Computed values

Task: estimate the DFT-PBEsol result for PbZn₃Se₂Te₂ (Cm).
Answer: Zn-site bond distance averaged over the first neighbor shell 2.805 angstrom

Q: What does DFT-r2SCAN give for MgLiN (P4₂/mmc)?
A: The mean atomic volume is 11 A^3/atom.

Q: What does DFT-PBEsol give for KMgRhCl6 (P312) (remark: doubtful)?
A: The direction-averaged hole mass mh (harmonic mean) is 3.885 m0.

Q: What does r2SCAN+D4 give for BaCa₂SiO₅ (P-42m)?
A: The static dielectric constant ε0 is 29.